With DFT-r2SCAN, we obtain for Sn at the Al position (site 1 of 2) in Al2InO6Sc [R3, rhombohedral] (1 in 8) a calculated widest gap near the Fermi level of 3.464 eV and a calculated gap between filled and empty levels of 0.000 eV. With PBE0@PBE, we obtain for alpha-LiNOSi a calculated widest gap near the Fermi level of 7.819 eV and a calculated gap between filled and empty levels of 7.819 eV. With DFT-PBEsol, we obtain for Au substituting for Zn in C15 HfZn2 [Fd-3m] (1 in 16) a density of states within about 0.4 eV of the Fermi level of 0.898 states/eV per atom. Calculations on the (110) surface of zinc-blende AlP [F-43m] (5.8 Å film) with DFT-r2SCAN yield an ionization potential of 5.8 eV. With RPBE, we obtain for InO8ScTa2 [P2, monoclinic] (remark: doubtful) a hole mass (harmonic mean over directions) of 2.886 m_e. Calculations on ordered W0.5Mo0.5S0.5Te1.5 [C2/m, monoclinic] with rVV10 yield a mean spacing of the layers of 6.958 Å. Calculations on Al at the Ga position (site 3 of 3) in ordered In0.25Ga0.75As0.5Sb0.5 [P3m1, trigonal] (under +1.6% of biaxial strain in the (0001) plane, 1 in 12) with MACE-MPA-0+D3(BJ) (machine-learned potential) yield a substitution energy of -0.1 eV. Calculations on InGaS2 [R3m] with HSE06@PBE yield a calculated band gap of 1.6 eV. Calculations on Si at the Ga position in ordered In0.5Ga0.5As0.5Sb0.5 [R3m, rhombohedral] (1 in 7) with DFT-PBEsol yield a lattice constant a of 4.336 Å, a lattice constant c of 21.16 Å, a mean distance from the doped site to its 4 nearest neighbours of 2.534 Å and a change in volume per atom of 0.417 %. With DFT-PBEsol, we obtain for a neutral missing O atom (next to 2 Hf) in ordered Hf0.75Zr0.25O2 [I-42m, tetragonal] (24-atom cell) a calculated widest gap near the Fermi level of 2.574 eV and a calculated gap between filled and empty levels of 1.084 eV. Calculations on Sc2InAl2N5 [C2/m] with SevenNet-l3i5 (machine-learned potential) yield a volume of 11 Å³/atom. Calculations on a neutral missing Al atom (site 3 of 5) in ordered W0.5Mo0.5Al5 [P312, trigonal] (48-atom cell) with DFT-PBE yield a density of states within about 0.4 eV of the Fermi level of 0.252 states/eV per atom. Calculations on Ge2LaNbO8 [I-4m2, tetragonal] with DFT-PBE (remark: doubtful: it includes the strain energy of another functional's geometry) yield a formation energy of -2.2 eV/atom. Calculations on Sn2SiGe3 [Cm] with DFT-PBE yield a lowest optical phonon at the zone centre (negative if imaginary) of 59.41 cm⁻¹. Calculations on a nanosheet of Sb2Te3 [Pnma, orthorhombic] (1 layer) with PBE+D3(BJ) yield a mean distance to the nearest neighbour of 2.920 Å, a height between the outermost atoms of 6.595 Å, a lattice constant a of 4.236 Å and a lattice constant b of 10.34 Å. Calculations on Hg at the Na position in F2INaO2 [Cmcm, orthorhombic] (1 in 4) with DFT-r2SCAN yield a lattice constant a of 7.090 Å, a lattice constant b of 7.359 Å, a lattice constant c of 7.492 Å, a mean distance from the doped site to its 6 nearest neighbours of 2.567 Å and a change in volume per atom of 6.402 %.